Simulation summary

tetragonal La2NiIrB2N2 (P-4m2)
functional: r2SCAN
occupation n_5d per La atom: 1.7
lanthanum 5d band centre (filled states only, Fermi level at zero): -3.55 eV
occupation n_4f per La atom: 0.2
lanthanum 4f band centre (filled states only, Fermi level at zero): -2.91 eV
occupation n_3d per Ni atom: 8.8
nickel 3d band centre (filled states only, Fermi level at zero): -2.45 eV